First-principles data

r²SCAN run on RhScSn4 in I4/mcm finished: per-atom electron population of the occupied Sn(5p) states = 2.6, band center ε_5p − E_F of occupied Sn states = -3.03 eV
r2SCAN+rVV10 run on BaSr3Ir in Pmn21 finished: average Ba Bader charge = 0.71 e, average Sr Bader charge = 0.71 e, average Ir Bader charge = -2.83 e